Task: estimate the PBEsol result for ScInSe₃ (P6₃/mmc).
Answer: formation energy -0.9 eV/atom

Task: estimate the MACE-MPA-0 (machine-learned potential) result for In₂TeS (Ima2) (remark: doubtful: it relaxed to a cell whose proportions differ from the given one's by over 8%).
Answer: formation energy -0.4 eV/atom

Q: What does LDA give for HfTaCN (P3m1) (remark: doubtful: it includes the strain energy of another functional's geometry)?
A: The formation energy is -1.3 eV/atom.

Q: What does PBEsol give for GeSiO₄ (P2)?
A: The formation energy is -2.2 eV/atom.

Task: estimate the PW91 result for In₈AgCuMn₂ (P422) (remark: doubtful: it includes the strain energy of another functional's geometry).
Answer: formation energy 0.1 eV/atom

Q: What does PBE+U give for CoAg₅F₈ (R3̄m)?
A: The formation energy is -1.5 eV/atom.

Q: What does PET-OMat-S (machine-learned potential) give for HfAu3 (R-3m)?
A: The formation energy is -0.4 eV/atom.

Q: What does PBE give for TaVP2 (Pmm2)?
A: The formation energy is -0.9 eV/atom.

Q: What does PBE give for MgCaF₄ (Cmcm)?
A: The formation energy is -3.6 eV/atom.

Q: What does PBEsol give for CrTiN₂ (P3̄m1)?
A: The formation energy is -1.2 eV/atom.

Task: estimate the r²SCAN result for C15 TaV2 (Fd-3m).
Answer: formation energy -0.1 eV/atom

Task: estimate the SevenNet-l3i5 (machine-learned potential) result for Sc₂CdTe₄ (I4̄).
Answer: formation energy -0.8 eV/atom

Task: estimate the LDA result for PbAuO₂ (P6₃/mmc) (remark: doubtful: it includes the strain energy of another functional's geometry).
Answer: formation energy -0.7 eV/atom

Task: estimate the PET-OMat-S (machine-learned potential) result for MnLi₆Cl₈ (Fm3̄m).
Answer: formation energy -1.8 eV/atom

Task: estimate the MACE-MPA-0 (machine-learned potential) result for HfGe₂SiO₈ (C2/m).
Answer: formation energy -2.4 eV/atom

Task: estimate the PBEsol result for Ti₂TaZrSi₄ (Pmm2).
Answer: formation energy -0.5 eV/atom

Task: estimate the SevenNet-0 (machine-learned potential) result for Li₄CTe₆O (P6̄2m).
Answer: formation energy -0.2 eV/atom

Q: What does LDA give for Mo₂PTe₂ (R3̄m) (remark: doubtful: it includes the strain energy of another functional's geometry)?
A: The formation energy is -0.2 eV/atom.

Task: estimate the PBE result for Au₃CsNI (P3m1) (remark: doubtful: it includes the strain energy of another functional's geometry).
Answer: formation energy 0.1 eV/atom

Task: estimate the rSCAN result for VTi₆SiC₄ (P6̄m2) (remark: doubtful: it includes the strain energy of another functional's geometry).
Answer: formation energy -0.8 eV/atom

Q: What does r²SCAN give for K₄SbTaO₆ (P3)?
A: The formation energy is -2.0 eV/atom.

Task: estimate the PBEsol result for HgB₂ZrO₆ (R3̄) (remark: doubtful: it includes the strain energy of another functional's geometry).
Answer: formation energy -2.3 eV/atom

Task: estimate the PBEsol result for Zn₆SSe₂Te₃ (P3m1).
Answer: formation energy -0.5 eV/atom

Q: What does r²SCAN give for rocksalt ScN?
A: The formation energy is -2.2 eV/atom.
Measurements on ScN (Fm-3m) find a formation enthalpy of -297.9 kJ/mol, or -1.544 eV/atom (NaCl type, 298 K).

Task: estimate the PBEsol result for Si4Ge5C (R3m).
Answer: formation energy 0.3 eV/atom

Q: What does r²SCAN give for Cr₆SiAs (Pm3̄) (remark: doubtful: it includes the strain energy of another functional's geometry)?
A: The formation energy is 0.0 eV/atom.

Q: What does PBEsol give for Zr₂Hf₃C₄N (Cm)?
A: The formation energy is -1.2 eV/atom.

Q: What does PBE give for AlLaO₃ (Imma)?
A: The formation energy is -3.3 eV/atom.
Measurements on AlLaO3 (perovskite, R-3c) find a formation enthalpy of -1801.6 kJ/mol (298 K).

Task: estimate the LDA result for PbZnSeTe (Pmm2).
Answer: formation energy -0.3 eV/atom

Q: What does PBEsol give for CaHgFe4O8 (R3m) (remark: doubtful: it includes the strain energy of another functional's geometry)?
A: The formation energy is -1.3 eV/atom.

Q: What does PET-OMAD-S (machine-learned potential) give for In4Ga2N3As3 (Cm)?
A: The formation energy is 0.0 eV/atom.

Task: estimate the SevenNet-l3i5 (machine-learned potential) result for AuAlSe2 (P3m1).
Answer: formation energy -0.4 eV/atom